First-principles data

Ti(NH)(a) → Ti(a) + NH(a) on the TiN(100) surface terminated by both N and Ti by r²SCAN+rVV10//rev-vdW-DF2 (remark: this method puts whole depositions too far uphill) → reaction energy relative to isolated adsorbed species, without coadsorbate interactions 2.11 eV
(001)Si/Si3N4 structure, interstitial H (charge +1; 1.5 Å into the amorphous Si3N4 from the interface; nearest its centre are H at 0.0 Å, N at 1.0 Å and Si at 2.3 Å) in a stack by PBEsol on HSE06 geometries (remark: atoms' shifts narrowly missed their lab check; one small model of the interface) → defect-induced initial-state N 1s core-level shift for one atom 1.0 Å from the defect center 2.44 eV, initial-state ΔBE(Si 2p) due to the defect (single atom, lower ΔBE of 2 site types 2.3 Å from defect center) 0.84 eV, initial-state ΔBE(Si 2p) due to the defect (single atom, higher ΔBE of 2 site types 2.3 Å from defect center) 0.99 eV, defect-induced initial-state Si 2p core-level shift for one atom 2.4 Å from the defect center 0.90 eV, defect-induced initial-state N 1s core-level shift for one atom 2.5 Å from the defect center 0.64 eV, initial-state ΔBE(N 1s) due to the defect (single atom, lower ΔBE of 2 site types 2.8 Å from defect center) 0.41 eV
wurtzite GaN co-doped with Mg (8.33% of cation sites) and Zr (8.33% of cation sites), (0001) layer biaxially strained by +2%, one Ga40Mg4Zr4N48 quasirandom cell, no configurational averaging by r²SCAN+rVV10 → mass density 5.629 g/cm^3, effective frequency of polar phonons polarised perpendicular to c 514 cm-1, effective polar optical phonon frequency parallel to the c axis 457 cm-1
Σ77 (645)[11-2] symmetric tilt grain boundary in diamond-cubic Si by r2SCAN (remark: not checked against measurements; may depend on the cell's size) → ideal work of separation 2.35 J/m^2